Simulation summary

According to r²SCAN, monoclinic Al₂Ca₂SiO₇ (P2₁, monoclinic) has a highest polar longitudinal optical phonon frequency of 1061 cm⁻¹.

According to r²SCAN, trigonal SrGeTeO₆ (P3̄1c, trigonal) has a highest polar longitudinal optical phonon frequency of 740 cm⁻¹.

According to r2SCAN+U and HSE06, CaMnO3 (Pnma) has a highest polar longitudinal optical phonon frequency of 785 cm⁻¹.

According to r2SCAN and r2SCAN+rVV10, As2Se3 (P-1) has a highest polar longitudinal optical phonon frequency of 277 cm⁻¹.

According to r2SCAN+U and HSE06, cubic FeCo₃S₄ (P4̄3m, cubic) has a highest polar longitudinal optical phonon frequency of 373 cm⁻¹.

According to r²SCAN, Ba2TiOF6 (Cc) has a highest polar longitudinal optical phonon frequency of 912 cm⁻¹.

At the r²SCAN level, tetragonal Ga₃Rb (I4̄m2, tetragonal) shows a highest polar longitudinal optical phonon frequency of 270 cm⁻¹.

At the r2SCAN and r2SCAN+rVV10 level, monoclinic NiS₆F₂ (C2/m, monoclinic) shows a highest polar longitudinal optical phonon frequency of 647 cm⁻¹.